Computed values

Calculations on CsKSiTeS$_{2}$ (C2/m) with r2SCAN+rVV10 yield a splitting of the top two valence bands of 0.22 eV.

Calculations on BiInS$_{3}$ (Pnma) with r2SCAN+rVV10 yield a splitting of the top two valence bands of 0.00 eV.

Calculations on SrRhH5 (Pbcm) with DFT-r2SCAN yield a splitting of the top two valence bands of 0.00 eV.

Calculations on CsK$_{3}$Zn$_{2}$Sn$_{2}$ (Pm) with DFT-r2SCAN yield a splitting of the top two valence bands of 0.42 eV.